Calculated properties

DFT (r2SCAN) run on BiAlTeO6 (space group P312) finished: average LO phonon energy = 57 meV